Simulation summary

r²SCAN predicts that V4Mo3Rh (P4/mmm) (remark: doubtful: two programs disagree under PBEsol) has a n(589 nm) of 3.263, an optical constant k at λ = 589 nm of 4.162 and an optical constant k at λ = 193 nm of 2.856. LAK gives hexagonal BaHSI (P63mc) an effective mass of electrons of 0.75 m_0. r²SCAN+SOC gives monoclinic Ag2ZnAlTe4 (C2) a DOS near EF (about ±0.4 eV) of 0.472 states/eV per atom. GGA-PBEsol predicts that tetragonal CaO2 (I4/mmm) has an atomic volume of 11.9 Å^3/atom. MACE-MPA-0 (machine-learned potential) gives trigonal Rh7Ni2 (P-31m) an atomic volume of 13.6 Å^3/atom. HSE06 gives orthorhombic Fe3B (Pnma) (+2% biaxial strain in the (010) plane) a total magnetic moment per atom of 1.93 μB per atom. GGA-PBEsol gives orthorhombic SrNi3O4 (Cmmm) (on the lattice of SrCu3O4) a total magnetic moment per atom of 0.26 μB per atom. PBEsol+U predicts that tetragonal Rb3NiO2 (P42/mnm) (spins alternating (001) planes) has a calculated band gap of 1.56 eV.